First-principles data

Fe3CoPt2Ni2 (space group #47) (+1.5% uniaxial strain along [100]) was studied in optPBE-vdW, where its electronic density of states near the Fermi level (within about 0.2 eV) equals 0.751 states/eV per atom, its degree of spin polarisation around E_F equals -38.05 % and its maximum site-projected spin moment equals 2.778 μB.